Calculated properties

antiperovskite Ca$_{3}$PbO in Pm$\bar{3}$m, #221, at 1 GPa
functional: PET-OMAD-S (machine-learned potential)
shear modulus (Hill average): 46.91 GPa
Young's modulus (Hill average): 112.4 GPa
elastic constant C11: 112.2 GPa
elastic constant C12: 36.98 GPa
elastic constant C44: 54.37 GPa
Poisson's ratio (Hill average): 0.198

orthorhombic ordered Ge$_{0.5}$Si$_{0.5}$O$_{2}$ in Cmmm, #65
functional: GGA-PBE
shear modulus (Hill average): 157.2 GPa
Young's modulus (Hill average): 386.2 GPa

monoclinic ordered PbS$_{0.5}$Se$_{0.5}$ in C2/m, #12
functional: LDA
shear modulus (Hill average): 34.64 GPa
Young's modulus (Hill average): 87.53 GPa
Poisson's ratio (Hill average): 0.263
longitudinal speed of sound in a polycrystal: 3.568 km/s
transverse speed of sound in a polycrystal: 2.022 km/s
elastic Debye temperature: 226.7 K

InAl2P3 in P3m1, on the lattice of InAl2As3
functional: GGA-PBE
shear modulus (Hill average): 37.26 GPa
Young's modulus (Hill average): 86.44 GPa
elastic constant C11: 96.04 GPa
elastic constant C12: 18.15 GPa
elastic constant C13: 12.12 GPa

ZnTe in F-43m
functional: GGA-PBE
shear modulus (Hill average): 22.21 GPa
Young's modulus (Hill average): 56.91 GPa
elastic constant C11: 62.82 GPa
elastic constant C12: 33.56 GPa
elastic constant C44: 29.38 GPa
experiment: shear modulus 23.5 GPa, Young's modulus 60 GPa (polycrystal, 298 K), C11 71.3 GPa (cubic), C12 40.7 GPa (cubic), C44 31.2 GPa (cubic)

GaB3Sb4 in Amm2
functional: PET-OMat-S (machine-learned potential)
shear modulus (Hill average): 48.65 GPa
Young's modulus (Hill average): 120.0 GPa
Poisson's ratio (Hill average): 0.233
Vickers hardness (empirical estimate): 7.347 GPa
longitudinal speed of sound in a polycrystal: 4.913 km/s
transverse speed of sound in a polycrystal: 2.898 km/s

Ta3VO8 in P2/m
functional: CHGNet 0.3.0 (machine-learned potential)
shear modulus (Hill average): 34.56 GPa
Young's modulus (Hill average): 95.83 GPa
Poisson's ratio (Hill average): 0.387
longitudinal speed of sound in a polycrystal: 4.776 km/s
transverse speed of sound in a polycrystal: 2.054 km/s
elastic Debye temperature: 300.2 K

tetragonal PtPd$_{2}$NiGe$_{2}$ in P$\bar{4}$m2, #115
functional: MACE-MPA-0 (machine-learned potential)
shear modulus (Hill average): 33.60 GPa
Young's modulus (Hill average): 94.35 GPa
elastic constant C11: 184.5 GPa
elastic constant C12: 158.0 GPa
elastic constant C13: 132.5 GPa
elastic constant C33: 270.3 GPa